Calculated properties

## Mg8Sn3Si (Pm-3m)
PBE results
volume: 25.0 Å³/atom